Simulation summary

Within r2SCAN, a lead substitutional on tin (Pb_Sn) in Mn₃SnGe₂ (No. 191) (1 out of 6) is found to have an energy of substitution of 0.56 eV.
A neutral Ga vacancy (next to 1 In and 3 Te) in a sheet of In3Ga3STe5 (60-atom cell) was studied in sX-LDA (remark: doubtful), where its ionisation energy equals 5.62 eV.
A neutral vacant antimony site (Va_Sb) (site 3 of 3) in In₄AlP₂Sb₃ (No. 1) (30 atoms per supercell, pure elements as reference) was studied in r2SCAN (remark: doubtful), where its E_form equals 2.47 eV.
A neutral Cl interstitial in RbCuCl3 (C2/c) (40-atom cell) was studied in PBEsol, where its highest spin magnetic moment among all atomic sites equals 0.504 μB.
Within PBEsol, a (010) film of TiW2NbO8 (about 10 Å thick (on the ordered crystal's own axes), with S for the outermost O) is found to have an avg. NN distance rNN of 1.973 angstrom, a thickness d from the bottommost to the topmost atom of 10.91 angstrom and a nearest-neighbour distance from a substitution site to the rest of the slab of 2.304 angstrom.
Within r2SCAN, the (100) face of BaNi₂Si (No. 59) (film 10.0 angstroms in thickness) is found to have a DOS within ~0.2 eV of EF of 0.570 states/eV per atom.
A neutral nitrogen interstitial (Nᵢ) in MgHf₃Pd₄ (No. 123) (32 atoms per supercell, pure elements as reference) was studied in MACE-MPA-0 (machine-learned potential), where its E_form equals -1.66 eV.
A neutral aluminum antisite on the platinum site (Al_Pt) (next to 6 Al and 2 Cu) in Pt₂CuAl₃ (No. 115) (24-atom host supercell) was studied in v2-sregTM, where its DOS within ~0.4 eV of EF equals 0.401 states/eV per atom.
A neutral vacant tin site (Va_Sn) (site 5 of 5) in La₃ScSn₁₂ (No. 123) (32-atom host supercell) was studied in r2SCAN, where its DOS within ~0.4 eV of EF equals 0.530 states/eV per atom.
Within r²SCAN+SOC, the (110) face of Sr₂AgZn (No. 123) (film 5.4 angstroms in thickness) is found to have a DOS within ~0.2 eV of EF of 0.924 states/eV per atom.
Within PET-MAD-S 1.6 (machine-learned potential), a silicon substitutional on boron (Si_B) (site 6 of 6) in B₆As₅Sb (No. 6) (1 out of 24) is found to have an energy of substitution of 0.51 eV.
The (110) face of LaUAs₂ (No. 123) (film 8.8 angstroms in thickness) was studied in PBEsol, where its net magnetic moment μ equals 0.64 μB per atom.